Simulation summary

| formula | symmetry | system | functional | remark | result |
|---|---|---|---|---|---|
| a-InGaZnO4 (low density, 5.53 g/cc) | - | O atom (bonded to 4 In; to 3 In and 1 Zn without the defect; 2.81 Å from the defect) at interstitial H (charge -1; as a hydroxyl; nearest metals Zn at 2.3 Å, In at 2.6 Å, Zn at 2.9 Å, In at 2.9 Å and Ga at 2.9 Å) | r2SCAN | not checked against measurements; a learned potential made the glass; metals trap two of the electrons, and in HSE06 such forms are almost never as stable as charge +1; without the cell's charged background, about 0.2 eV higher per unit of positive charge; with the core hole its sign may differ | initial-state O 1s binding-energy shift (relative to its element's mean in the defect-free film) -0.46 eV; initial-state O 1s binding-energy shift (relative to the same atom without the defect) -0.21 eV |
| AlN(10-10), with one NH2 on each top Al and one H on each top N | - | band of the wag of NH2 bonded to Al (3 modes per cell) at the reacting site after the step N-H* + MoO2Cl2 → N-MoO2Cl* + HCl, 0.9 nm² cell | PBEsol | not checked against measurements; the product may have lower forms; less sure, as it couples to atoms that were held | infrared intensity (per cell, field normal to the surface) 9.7 km/mol |
| Al(C2H5)3I(a) + Cu(a) → Al(C2H5)2I(a) + Cu(C2H5)(a) on θ-CuAl2(001) (Al-terminated) | - | - | optB88-vdW//rev-vdW-DF2 | this method puts whole depositions too far uphill; the surface itself rearranges | reaction energy (each species adsorbed separately) -0.23 eV |
| a free-standing (001) film of 3 cation layers cut from β (C2/m) Ga2O3 | - | indexed on a 12.2 × 3.0 × 5.8 Å cell, bare | r2SCAN+rVV10 | this method missed its lab check; it may have no barrier to the lower form; only metastable | change from the bulk in the spacing between cation layers 1 and 2 (counted from the face with the higher vacuum level) 1.2 %; change from the bulk in the spacing between cation layers 2 and 3 (counted from the face with the higher vacuum level) -0.8 % |
| 3C-SiC (space group F-43m) doped with 1.8×10²¹ cm⁻³ Ge occupying 3.7% of the C sites | - | periodic array of neutral dopants, at the undoped r2SCAN lattice, no spin-orbit coupling | HSE06 on r2SCAN geometries | not checked against measurements; the valence band edge is ill-defined | calculated mean energy of the impurity band in the gap (above the valence band edge) 0.58 eV; calculated bottom of the impurity band in the gap (above the valence band edge) 0.15 eV; calculated top of the impurity band in the gap (above the valence band edge) 0.84 eV; filling of the impurity band in the gap 100 %; share on Ge of the impurity band in the gap 27 %; share on Ge's neighbors of the impurity band in the gap 20 % |
| InBr3 adsorbed on the hydroxylated (0001) surface of α-Al2O3, with 15.3 bridging OH groups per nm² | - | coverage 0.73 per nm², intact | HSE06-D3//r2SCAN+rVV10 | not checked against measurements; counts from the monomer, though the vapour can be largely dimers | adsorption energy (negative if bound) -2.61 eV |
| O vacancy near the amorphous HfO2/amorphous In2O3 interface | - | 6.5 Å into the amorphous In2O3 from interface 1, at a site bonded to 4 In, Fermi level at the VBM of amorphous In2O3, against O2 molecules | HISS | one site in one model; a charge may be bound only by the small cell; not checked against measurements | formation energy (charge +1) 0.96 eV |
| 4H-SiC | P63mc | B on C's site next to O on C's site, 4H polytype, charge 0, spin 1/2, on the hexagonal site of C and the quasi-cubic site of C, about Cs symmetry, nucleus: C with 4 Si at 1.87 to 1.88 Å, 1.87 Å from the atom with the most spin | r2SCAN on HSE06 geometries | - | net spin on the atom (in its Voronoi cell) 0.038 electrons |
| the gas-phase dissociative ionization e⁻ + Si(OEt)2 → Si(OEt) + OEt⁺ (rearranged) + 2 e⁻ | - | - | r2SCAN-D4//ωB97X-D3(BJ) | not checked against measurements | thermochemical threshold energy at 0 K 10.93 eV |
| Si(100)-(2×1), with one H on each dimer atom | - | etch step (*Si)2(*SiH)SiH + HCl(g) → (*Si)2SiHCl + *SiH2 (HCl breaking the Si-Si dimer bond; doped with P; P in place of a subsurface Si, two bonds from the site), 1.18 nm² cell | r2SCAN+rVV10 | a state is metallic, and so sensitive to the k-mesh; for very heavy doping, and the dopant's effect is uncertain by about 0.1 eV | length of the new Si-Cl bond in the product 2.07 Å; length of the new Si-H bond in the product 1.48 Å |
| hexagonal Ti3SiC2 | No. 194 | Cu_Ti, the lowest of the inequivalent sites | PBEsol on r2SCAN geometries | not checked against measurements | solution energy (against bulk Cu and bulk Ti) 3.81 eV |
| reaction RhHF5* + H* → RhF5* + H2* on the Al/Rh-terminated RhAl(110) surface | - | - | RPBE//rev-vdW-DF2 | this method puts whole depositions too far uphill; the surface itself rearranges | reaction energy (each species adsorbed separately) -1.34 eV |